cubic praseodymium monobismuthide (space group #225) by r2SCAN+rVV10 => mean E_vac for a set of vacancies 2.95 eV
orthorhombic Al4PdRu3 (space group #47) by DFT (r2SCAN) => mean atomic volume 13.4 A^3/atom